Calculated properties

beta-Si$_{3}$N$_{4}$ (0001) (clean surface), surface Si atom (bonded to 3 N, and to S of the adsorbate; 0.3 Å below the adsorbate-free surface's top heavy atom) beside intact adsorbed EtSH, adsorption density 0.67 nm⁻² by r2SCAN on r2SCAN+rVV10 geometries (remark: the surface is metastable, as it has a lower form; at best metastable, as a reacted form is lower) -> Q$_{Bader}$ of Si (ground state) 2.96 e, Bader charge on Si in the core-hole state, including the charge of the hole 2.63 e
Si(100)-(2×1), with one OH and one H on each dimer, and every OH on the same side of the row, surface Si atom (bonded to O and Si, and to 2 F and N of the adsorbate; 0.4 Å below the adsorbate-free surface's top heavy atom) beside reacted NF3 (split into N (on Si) and 3 × F (on Si)), coverage 0.85 per nm² by r2SCAN on r2SCAN+rVV10 geometries (remark: other products may be lower) -> Q$_{Bader}$ of Si (ground state) 2.92 e, Bader charge on Si in the core-hole state, including the charge of the hole 2.56 e
dried amorphous SiO$_{2}$ surface with strained, exposed Si and a free OH density of 1.4 nm⁻², Si atom (in SiH3; bonded to 3 H, and to O of the surface) of reacted SiH4 (split into SiH3 (on O) and H (on Si)), adsorption density 0.69 nm⁻² by r2SCAN on r2SCAN+rVV10 geometries (remark: one small patch, and a learned potential made the glass; the surface is metastable, as it has a lower form; other products may be lower) -> Q$_{Bader}$ of Si (ground state) 2.79 e, Bader charge on Si in the core-hole state, including the charge of the hole 2.14 e, adsorbate's uptake of Bader electrons in response to core ionisation (overstates the charge transfer) 0.27
NiSi(010) (clean surface, Pnma indexing, b = shortest axis), surface Si atom (bonded to 4 Ni and Si, and to F of the adsorbate; 0.1 Å above the adsorbate-free surface's top heavy atom) beside reacted HF (split into F (on Si) and H (on Si)), adsorption density 0.89 nm⁻² by r2SCAN on r2SCAN+rVV10 geometries (remark: the thin slab distorts; the surface is metastable, as it has a lower form; other products may be lower) -> Q$_{Bader}$ of Si (ground state) 1.07 e, Bader charge on Si in the core-hole state, including the charge of the hole 0.41 e
4H-silicon carbide, V$_{\mathrm{C}}$–Al$_{\mathrm{Si}}$ center, 4H polytype, charge +1, on the C site with 4 Si at 1.89 Å and the Si site with 4 C at 1.88 to 1.89 Å, atom: Si with 3 C at 1.86 Å, 2.0 Å from the defect by r2SCAN (remark: the vacancy's electrons may be shared out unevenly) -> QTAIM atomic charge of Si in the ground state 2.14 e, shift in the QTAIM atomic charge of Si from its value in the defect-free crystal -0.59 e
amorphous Al$_{2}$O$_{3}$ surface at a coverage of 7.2 OH per nm², Si atom (bonded to 2 H and I, and to O of the surface) of intact adsorbed SiH2I2, adsorption density 0.90 nm⁻² by r2SCAN on r2SCAN+rVV10 geometries (remark: one small patch, and a learned potential made the glass; the surface is metastable, as it has a lower form; partly dissociated, with a bond stretched by over 18%; a bond of the surface opens) -> Q$_{Bader}$ of Si (ground state) 2.54 e, Bader charge on Si in the core-hole state, including the charge of the hole 1.52 e, adsorbate's uptake of Bader electrons in response to core ionisation (overstates the charge transfer) 0.23
adsorbate-free (111) surface of CoSi$_{2}$ with Si/Co/Si as its top three atomic layers, Si atom (bonded to 2 F, and to Co and Si of the surface) of intact adsorbed SiF2, adsorption density 0.91 nm⁻² by r2SCAN on r2SCAN+rVV10 geometries -> Q$_{Bader}$ of Si (ground state) 1.85 e, Bader charge on Si in the core-hole state, including the charge of the hole 1.25 e, adsorbate's uptake of Bader electrons in response to core ionisation (overstates the charge transfer) 1.43